Simulation summary

HfTi2N3 in P-3m1 by SevenNet-0 (machine-learned potential) => enthalpy of formation -1.79 eV atom⁻¹